Calculated properties

monoclinic As1 Cu1 O4 Tl2 (P2$_{1}$, #4)
functional: DFT-r2SCAN
incompressibility: 21 GPa

BaSr2Mn2Si4O14 (C2)
functional: r2SCAN+U
magnetic moment per atom: 0.35 μ_B/atom

tetragonal Ba1 P1 Pd2 (I4$_{1}$/amd, #141)
functional: r2SCAN+rVV10
Ba 5p electron count per atom (filled states): 6.0
band center ε_5p − E$_{F}$ of occupied Ba states: -13.71 eV
Pd 4d electron count per atom (filled states): 9.4
band center ε_4d − E$_{F}$ of occupied Pd states: -2.93 eV
P 3p electron count per atom (filled states): 4.1
band center ε_3p − E$_{F}$ of occupied P states: -2.96 eV

orthorhombic Cu3 Er2 Rb1 S5 (Cmcm, #63)
functional: DFT-r2SCAN
remark: 4f levels left out
energy above the convex hull: 0.0 meV per atom
mass per unit volume: 5.78 g cm⁻³

Sr4Pd3Bi8 (P-4m2)
functional: r2SCAN+rVV10
unscreened Drude plasma energy: 4.60 eV
lowest principal unscreened plasma frequency: 1.30 eV
position of the lowest plasmon resonance: 12.64 eV
negative of the ratio of the real to the imaginary part of the permittivity at 633 nm: 1.1
fraction of incident sunlight absorbed by an opaque specimen: 34 %
visible light transmittance of a 10 nm film: 53 %

tetragonal In1 P1 (P4$_{2}$/mnm, #136)
functional: r2SCAN+rVV10 shifted to the HSE06 gap
calculated energy difference ΔE (absorption onset minus band gap): 0.06 eV
direct absorption onset at α = 10 μm⁻¹: 2.83 eV
direct optical absorption coefficient α at λ = 589 nm: 4.4 per μm
η$_{max}$ of an ideal 0.5 μm thick solar cell (direct transitions only): 28.6 %

Mn2F5 (C2/c)
functional: r2SCAN+U
mean Bader charge on manganese atoms: 1.89 e
mean Bader charge on fluorine atoms: -0.76 e

tetragonal Au1 Rh1 Zn1 Zr1 (I$\bar{4}$m2, #119)
functional: DFT-r2SCAN
principal component of the electric field gradient at the zinc site: 0.60 ×10²¹ V/m²
η$_{Q}$(Zn): 0.00
magnitude of e²qQ/h at the Zn site: 1.78 MHz
maximum zinc nuclear quadrupole resonance (NQR) frequency: 0.535 MHz